DFT results

* KH$_{3}$O$_{2}$ in P2$_{1}$/c, neutral O vacancy defect (VO) (6-fold site), pure-element reservoirs, 24-atom supercell: DFT-PBEsol formation enthalpy 4.07 eV
* scandium indium antimonide (Sc$_{10}$In$_{3}$Sb$_{3}$) in P$\bar{6}$2m, neutral In vacancy defect (VIn), pure-element reservoirs, 32-atom supercell: DFT-HSE06 (remark: doubtful: it includes the strain energy of another functional's geometry) formation enthalpy 2.77 eV